Calculated properties

| Compound | Space group | System | Functional | Result |
|---|---|---|---|---|
| TiVWFeCo8 | #8 | - | PET-OMat-S (machine-learned potential) | GH 110.8 GPa; VRH Young's modulus 276.0 GPa; frequency of the highest optical mode at Γ in the computed cell 291.4 cm-1; energy of mixing ΔE_mix (reference states: TiVWCo9 and TiVWFe9, both in space group R3m) 0.783 meV per atom; Poisson's ratio (Hill) 0.246; speed of sound (longitudinal, polycrystalline) 5.772 km s⁻¹ |
| Sc3O | #167 | Lu_Sc center, 1 out of 24 | TM | density of states N(E) averaged over approximately EF ± 0.4 eV 1.088 states/eV per atom |